Computed values

## diniobium carbide (112̄0) surface (P3̄m1, No. 164), slab thickness = 7.8 Å
BLYP results
remark: doubtful: it includes the strain energy of another functional's geometry
surface energy per unit area: 2.30 J m⁻²